DFT results

formula; case; functional; remark; result
Ru(dmpd) adsorbed on Ru(10-15); dmpd: 2,4-dimethylpentadienyl; RPBE//rev-vdW-DF2; the same calculation in rev-vdW-DF2 missed its lab check; formation energy (against Ru(s), CH4(g) and H2(g)) 6.37 eV
one added water molecule (whole or as two hydroxyls) in amorphous In-Zn oxide (In:Zn = 5:1); at a site beside a void where it rests at charge 0 as two hydroxyls, with O bonded to Zn at 2.01 Å, Zn at 2.06 Å, In at 2.16 Å, and O bonded to In at 2.25 Å, In at 2.27 Å, In at 2.28 Å, Fermi level at the conduction band minimum, against water vapour; DD-PBE0; "a learned potential made the glass; not checked against measurements, and a related check on crystals missed; without dispersion; one site in one model; includes a lasting rearrangement of the glass"; formation energy (charge 0) -1.30 eV
BHF_ads on iridium (211); -; RPBE//rev-vdW-DF2; "the same calculation in rev-vdW-DF2 missed its lab check; some starts fell apart, so it may be short-lived"; formation energy (against BH3(g), HF(g) and H2(g)) -2.24 eV
ZrCpCl adsorbed on Si-terminated ZrSi2(021) (axes c < a < b); -; rev-vdW-DF2; this method missed its lab check; formation energy (against Zr(s), CH4(g), HCl(g) and H2(g)) 1.23 eV
CHCCH_ads on rhodium (211); -; rev-vdW-DF2; this method missed its lab check; formation energy (against CH4(g) and H2(g)) 2.69 eV
AlH(N(CH3)3) adsorbed on Al-terminated Al3Ta(110); -; RPBE//rev-vdW-DF2; the same calculation in rev-vdW-DF2 missed its lab check; formation energy (against Al(s), CH4(g), NH3(g) and H2(g)) 3.23 eV
CH₃N(C)CH₂CNCH_ads on cobalt (0001); -; rev-vdW-DF2; this method missed its lab check; formation energy (against CH4(g), NH3(g) and H2(g)) 6.38 eV
N on O's site in amorphous InGaZnO4 (cooled at 3 K/ps); at an O site originally bonded to Ga at 1.89 Å, Ga at 1.89 Å, Ga at 1.92 Å, Fermi level at the conduction band minimum, against ½N2 and ½O2; DFT-r2SCAN; "a learned potential made the glass; not checked against measurements, and a related check on crystals missed; a single hole may be bound too weakly; one site in one model; includes a lasting rearrangement of the glass"; formation energy (charge 0) 4.51 eV